First-principles data

HSE06 on r²SCAN geometries run on amorphous InGaZnO4 generated with a cooling rate of 3 K/ps, Ga atom (bonded to 4 O at 1.80 to 1.87 Å), melt-quench model no. 3, without defects (remark: such values missed their lab check; a learned potential made the glass; the sign means little, as η is near 1) finished: ⁷¹Ga quadrupolar coupling constant C_Q = -13.2 MHz